Simulation summary

* substitutional Pt at a lattice site 1.7 Å below the ferromagnetic Ni(100) surface: rev-vdW-DF2 signed vertical distance of Pt above the clean slab's top atoms -1.62 angstrom, off-centre displacement of the platinum atom 0.07 angstrom, Pt–Ni NN distance 2.50 angstrom, Bader effective charge of Pt -0.51 e, Δm_tot of the slab -0.3 μ_B, maximum displacement of the host atoms 0.12 angstrom
* Pt substituting for one N atom in the outermost layer of the TiN(100) surface, Pt does not stay on-site when relaxed: rev-vdW-DF2 signed vertical distance of Pt above the clean slab's top atoms 1.28 angstrom, off-centre displacement of the platinum atom 1.28 angstrom, Pt–Ti NN distance 2.64 angstrom, Bader effective charge of Pt -1.16 e, maximum displacement of the host atoms 0.13 angstrom
* Pt in place of one Mo atom 1.2 Å below the Si-terminated hexagonal MoSi2(10-11) surface: rev-vdW-DF2 signed vertical distance of Pt above the clean slab's top atoms -1.35 angstrom, off-centre displacement of the platinum atom 0.21 angstrom, Pt–Si NN distance 2.47 angstrom, Bader effective charge of Pt -1.19 e, maximum displacement of the host atoms 1.06 angstrom
* one Pt-for-Al substitution 2.9 Å deep in NiAl(100) with Al termination: rev-vdW-DF2 signed vertical distance of Pt above the clean slab's top atoms -2.74 angstrom, off-centre displacement of the platinum atom 0.11 angstrom, Pt–Al NN distance 2.57 angstrom, Pt–Ni NN distance 2.66 angstrom, Bader effective charge of Pt -1.45 e, maximum displacement of the host atoms 0.32 angstrom